Calculated properties

DFT (PBEsol) gives Ta5Mn4Fe (P4/mmm) a magnetization M of 0.06 μB/atom.